Simulation summary

[GFN1-xTB (tight binding)] PbSi5C6 in P31m: mean electron mass = 0.74 electron masses
[MS2] PbSiCSn in P3m1, No. 156 (remark: doubtful: it includes the strain energy of another functional's geometry): energy of formation = 0.7 eV per atom
[GFN1-xTB (tight binding)] W₄SSe₇ in Pm, No. 6, +3.6% shear strain between [010] and [001]: hole mass (harmonic mean over directions) = 0.798 m_e, energy relative to the unstrained cell = 1.205 meV/atom, shear stress = 0.543 GPa
[MACE-MPA-0 (machine-learned potential)] Hf4Zr2CP5 in Cm: lowest optical phonon at the zone centre (negative if imaginary) = 44.63 cm⁻¹